According to rSCAN, Pb₂CoSbO₆ (space group Fm-3m, cubic) (remark: doubtful: the cells may be in different spin or electronic states, so their differences needn't come from the stated change) has a magnetic moment per atom of 0.40 μB/atom.
At the optB86b-vdW level, KRuO3 (space group P21/c) (remark: doubtful) shows a magnetic moment per atom of 0.05 μB/atom.
According to r2SCAN, CrSn₂TaO₈ (space group Immm, orthorhombic) has a magnetic moment per atom of 0.25 μB/atom.
At the HSE03 level, FeSbO₄ (ferric antimonate) (space group I4₁md, tetragonal) shows a magnetic moment per atom of 0.00 μB/atom.